When Ga2AlNP2 in I-4m2 is calculated with HSE06, the average volume per atom is 17.0 Å³/atom.